First-principles data

We ran r²SCAN+rVV10 on La3PN5 in P3m1 and found that its volume is 15 Å³ per atom.
When Co2CaO4 in I41/a is calculated with r²SCAN+U, with HSE06's ε∞, the total (electronic + ionic) dielectric constant is 10.
We ran derived from G₀W₀@HSE06 on Al4Ga2O9 in C2/m (start: HSE06) and found that its G0W0 correction to the HSE06 band gap is 1.70 eV.
When Tl2ZrSe3 in P21/m is calculated with HSEsol, the calculated smallest direct band-gap energy Eg,dir is 0.82 eV, the calculated Eg^SOC is 0.73 eV and the ρ is 7.39 g/cm^3.